{"compound": "tetragonal AlY8(110) surface", "space_group": "I4/mmm", "system": "14.8 Å slab", "method": "SCAN+rVV10", "electronic DOS in a window of about ±0.2 eV centered on the Fermi energy [states/eV per atom]": 1.648}